{"compound": "Mn2SnSe4", "space_group": "Pnma", "method": "r2SCAN+rVV10", "mean on-site force constant Φii of Mn [N/m]": 62, "mean on-site force constant Φii of Sn [N/m]": 198, "mean on-site force constant Φii of Se [N/m]": 105}
{"compound": "LaCoO3", "space_group": "R-3c", "method": "r2SCAN+U", "mean on-site force constant Φii of La [N/m]": 181, "mean on-site force constant Φii of Co [N/m]": 376, "mean on-site force constant Φii of O [N/m]": 170}
{"compound": "ordered Ga₀.₅Al₀.₅N", "space_group": "P3m1", "method": "r2SCAN", "mean on-site force constant Φii of Ga [N/m]": 318, "mean on-site force constant Φii of Al [N/m]": 335, "mean on-site force constant Φii of N [N/m]": 327}
{"compound": "PtCs₂H₄", "space_group": "P4₂/mnm", "method": "r2SCAN", "mean on-site force constant Φii of Cs [N/m]": 26, "mean on-site force constant Φii of Pt [N/m]": 337, "mean on-site force constant Φii of H [N/m]": 89}
{"compound": "FeMgF₅", "space_group": "P2₁/c", "method": "r2SCAN+U", "mean on-site force constant Φii of Mg [N/m]": 169, "mean on-site force constant Φii of Fe [N/m]": 352, "mean on-site force constant Φii of F [N/m]": 131}
{"compound": "CaNi₂FeP₃O₁₂", "space_group": "Imma", "method": "r2SCAN+U", "mean on-site force constant Φii of Ca [N/m]": 60, "mean on-site force constant Φii of Ni [N/m]": 209, "mean on-site force constant Φii of Fe [N/m]": 291, "mean on-site force constant Φii of P [N/m]": 982, "mean on-site force constant Φii of O [N/m]": 342}
{"compound": "SnN₂H₄F₂", "space_group": "C2/m", "method": "r2SCAN+rVV10", "mean on-site force constant Φii of Sn [N/m]": 436, "mean on-site force constant Φii of N [N/m]": 651, "mean on-site force constant Φii of H [N/m]": 259, "mean on-site force constant Φii of F [N/m]": 104}
{"compound": "RuBi₂AgO₆", "space_group": "R3", "method": "r2SCAN", "mean on-site force constant Φii of Ag [N/m]": 75, "mean on-site force constant Φii of Bi [N/m]": 146, "mean on-site force constant Φii of Ru [N/m]": 501, "mean on-site force constant Φii of O [N/m]": 147}
{"compound": "SnZnSbAs", "space_group": "Cc", "method": "r2SCAN+rVV10", "mean on-site force constant Φii of Zn [N/m]": 97, "mean on-site force constant Φii of Sn [N/m]": 152, "mean on-site force constant Φii of Sb [N/m]": 139, "mean on-site force constant Φii of As [N/m]": 149}
{"compound": "orthorhombic TiNd₂O₅", "method": "r2SCAN", "mean on-site force constant Φii of Nd [N/m]": 211, "mean on-site force constant Φii of Ti [N/m]": 463, "mean on-site force constant Φii of O [N/m]": 185}
{"compound": "Ru₂Ba₅O₉Cl₂", "space_group": "P6₃/mmc", "method": "r2SCAN", "mean on-site force constant Φii of Ba [N/m]": 93, "mean on-site force constant Φii of Ru [N/m]": 581, "mean on-site force constant Φii of O [N/m]": 169, "mean on-site force constant Φii of Cl [N/m]": 30}
{"compound": "nickel selenite", "space_group": "Pnma", "method": "r2SCAN+U", "mean on-site force constant Φii of Ni [N/m]": 156, "mean on-site force constant Φii of Se [N/m]": 515, "mean on-site force constant Φii of O [N/m]": 223}